Simulation summary

GGA-PBEsol predicts that VHfZrNbO8 [I-4] has an energy of formation of -3.0 eV per atom.

LDA predicts that a two-dimensional crystal of TaMoS4 [Pmmn] (1-layer) (remark: doubtful: it includes the strain energy of another functional's geometry) has an energy of formation of -1.1 eV per atom.

GGA-PBE gives BaSrIn2O5 [Cm] an energy of formation of -2.1 eV per atom.

PET-OMat-S+D3(BJ) (machine-learned potential) predicts that Pt3SSe5 [P31m] has an energy of formation of -0.4 eV per atom.

r2SCAN+SOC gives Th4AsP3Te4 [I-42m] an energy of formation of -1.3 eV per atom.

r²SCAN gives In5GaSb6 [Cm] an energy of formation of -0.2 eV per atom.

AM05 gives Pd2Pt4Ge3 [Amm2] (remark: doubtful: it includes the strain energy of another functional's geometry) an energy of formation of -0.4 eV per atom.

PBE+D4 predicts that InGaSb2 [Cm] (remark: doubtful: it includes the strain energy of another functional's geometry) has an energy of formation of 0.0 eV per atom.

PET-OMat-S (machine-learned potential) predicts that AlIn3P2As2 [Pm] has an energy of formation of -0.3 eV per atom.

PET-OMat-S (machine-learned potential) gives Ni2SiGe [Pmc21] an energy of formation of -0.4 eV per atom.

GGA-PBEsol gives InAlO3 [C2/m] an energy of formation of -2.3 eV per atom.

LDA predicts that PbSb2Te4 [R-3m] (remark: doubtful: it includes the strain energy of another functional's geometry) has an energy of formation of -0.2 eV per atom.

PET-OMAD-S (machine-learned potential) gives Cd4ZnSeS4 [Cm] an energy of formation of -0.6 eV per atom.

GGA-PBEsol predicts that Si2CGe [P3m1] has an energy of formation of 0.4 eV per atom.

PET-MAD-S 1.6 (machine-learned potential) predicts that Hf2ZrTaSe8 [C2/m] (remark: doubtful: it includes the strain energy of another functional's geometry) has an energy of formation of -1.4 eV per atom.

r²SCAN predicts that K4HfZrF12 [C2] (remark: doubtful: it includes the strain energy of another functional's geometry) has an energy of formation of -3.7 eV per atom.